Simulation summary

When a freestanding sheet of HfTiS2Se2 [P2/m] (layer number N = 1) is calculated with LDA (VWN), the calculated electronic band gap is 0.00 eV.

We ran SevenNet-0 (machine-learned potential) on CsLaTe2 [R3m] and found that its lowest ω_opt(Γ) (< 0 if imaginary) is 32.94 1/cm.

When GaSbS2 [R-3m] is calculated with PET-OMat-S (machine-learned potential), the average volume per atom is 23.1 Å3/atom.

When LiH3S2 [C2/m] is calculated with RPA@r2SCAN, the formation enthalpy is -0.53 eV per atom.

We ran PET-OMAD-S (machine-learned potential) on Hf3Zr3GaBi2 [P-62m] and found that its formation enthalpy is -0.44 eV per atom.

When Ti substituting for Zr (site 1 of 2) in Zr4C2TeSe [P-6m2] (1 in 16) is calculated with GGA-PBEsol, the substitution energy is 0.61 eV.

When molybdenum on the niobium site (MoNb) in Nb2Ni [I4/mcm] (1-in-16 replacement) is calculated with r2SCAN meta-GGA, the substitution energy is 0.36 eV.

When cadmium on the zinc site (CdZn) (site 2 of 3) in HgZn3Se2Te2 [R3m] (1-in-12 replacement) is calculated with r2SCAN meta-GGA, the substitution energy is -0.06 eV.

We ran BEEF-vdW on the (11-20) surface of CoAg3Cu2 [P3m1] (6.8 Å film) and found that its electronic DOS in a window of about ±0.2 eV centered on the Fermi energy is 0.520 states/eV per atom and its max. atomic spin moment m_s is 1.844 μ_B.

We ran DFT-LDA on the (100) surface of In4AlP5 [I-4m2] (4.1 Å film) and found that its E_vac − E_CBM is 3.76 eV.

We ran HLE17 on SnZnO2 [Pm] and found that its calculated largest gap near E_F is 1.987 eV and its calculated E_LUMO − E_HOMO is 1.987 eV.

When a neutral O interstitial in V4CrCo [P4/mmm] (24-atom cell, from the pure elements) is calculated with TM (remark: doubtful: it includes the strain energy of another functional's geometry), the ΔE_f is -2.28 eV.

When a neutral V vacancy in VFePt2 [P4/mmm] (32-atom cell) is calculated with SOGGA (remark: doubtful), the electronic DOS in a window of about ±0.4 eV centered on the Fermi energy is 0.790 states/eV per atom, the spin polarisation near the Fermi level is -74.52 %, the total magnetic moment per cell is 11.71 μ_B and the max. atomic spin moment m_s is 2.787 μ_B.

When ScPt2Ag [I4/mmm] is calculated with HSE06 hybrid DFT, the electronic DOS in a window of about ±0.4 eV centered on the Fermi energy is 0.272 states/eV per atom.

When the (101) surface of Pt5PdCu4 [P4/mmm] (10.8 Å film) is calculated with EAM (force field), the specific surface energy is 2.42 J m⁻².

When CoPdNi2 [I-4m2] is calculated with rMS-RPBEl (remark: doubtful: it includes the strain energy of another functional's geometry), the formation enthalpy is 0.02 eV per atom.

We ran r2SCAN+SOC on BaSn5Te6 [C2/m] (remark: doubtful: it includes the strain energy of another functional's geometry) and found that its formation enthalpy is -0.52 eV per atom.

We ran DFT-LDA on a (100) slab of MgAg2SiS4 [I-42m] (8.2 Å thin film) and found that its E_vac − E_CBM is 5.01 eV.

When a neutral Ga-on-Y antisite in Y2Cu4GaAl3 [P-4m2] (30-atom cell) is calculated with GGA-PBEsol, the electronic DOS in a window of about ±0.4 eV centered on the Fermi energy is 0.447 states/eV per atom.

We ran r2SCAN meta-GGA on a neutral Zn-on-Bi antisite in Ti6ZnBi [Pm-3] (32-atom cell) and found that its average outward breathing displacement of the defect's nearest neighbours is -0.086 Å and its maximum displacement of a host atom from its unrelaxed position is 0.086 Å.

We ran DFT-LDA on a (100) slab of Pb4SnSe5 [C2/m] (12.4 Å thin film) and found that its E_vac − E_CBM is 4.13 eV.

We ran r2SCAN meta-GGA on a (110) slab of Rb2NaRuF6 [Fm-3m] (12.0 Å thin film) and found that its max. atomic spin moment m_s is 0.713 μ_B.

When CdZn4Se2Te3 [R3m] is calculated with Stillinger-Weber (force field), the polycrystalline shear modulus in the Voigt-Reuss-Hill approximation is 24.61 GPa, the Young's modulus E in the Hill approximation is 65.03 GPa, the elastic constant C11 is 99.67 GPa, the elastic constant C12 is 46.85 GPa, the elastic constant C13 is 39.88 GPa and the elastic constant C33 is 94.34 GPa.

When a (001) slab of Ti3SiC [Pnma] (17.6 Å thin film) is calculated with GGA-PBEsol, the electronic DOS in a window of about ±0.2 eV centered on the Fermi energy is 0.769 states/eV per atom.